Simulation summary

Within r²SCAN+rVV10, Ta2GeTe (P-6m2) is found to have a heat of formation of -0.1 eV/atom. Within r2SCAN, Nb₂B₂C (P-6m2) is found to have a heat of formation of -0.7 eV/atom. CaGeTe₂ (Pm) was studied in r²SCAN+rVV10, where its heat of formation equals -1.0 eV/atom. Within r2SCAN, Ba₂SrC₆F₅ (P3m1) is found to have a heat of formation of -2.2 eV/atom. C14 VBe2 (P63/mmc) was studied in r2SCAN, where its heat of formation equals -0.2 eV/atom. SmNiZn₂ (Cmcm) was studied in r2SCAN, where its heat of formation equals -0.4 eV/atom. Within r2SCAN, Ba₄Pt₁₁In (R3m) is found to have a heat of formation of -0.7 eV/atom. Within optB86b-vdW, BiRuIrTeSeS (P2₁) is found to have a heat of formation of -0.3 eV/atom. LiCuO₂ (R-3m) was studied in r²SCAN+U, where its heat of formation equals -1.3 eV/atom. When MgF2 (P42/mnm) is measured, the formation enthalpy is -1124.2 kJ/mol, or -3.8839 eV/atom (sellaite, 298.15 K). rutile MgF₂ (P4₂/mnm) was studied in r2SCAN, where its heat of formation equals -3.8 eV/atom. Nb2ON2F (P-1) was studied in r2SCAN, where its heat of formation equals -2.0 eV/atom. Within r2SCAN, RbBa₄Zr₄N₈F (P4/nmm) is found to have a heat of formation of -1.7 eV/atom.